h-BN (P63/mmc), vacancy of B, at the measured lattice, charge -2, spin 1/2, about Cs symmetry, nucleus: B with 3 N at 1.43 to 1.45 Å, 3.78 Å from the atom with the most spin, mean of 2 alike
functional: DD-PBE0 on HSE06 geometries
¹¹B Fermi contact term A_iso: 1.98 MHz
¹¹B anisotropic hyperfine constant b (A∥ = a + 2b): 0.53 MHz
e²qQ/h for ¹¹B: 3.72 MHz
site spin magnetisation (Voronoi-cell integration): 0.002 electrons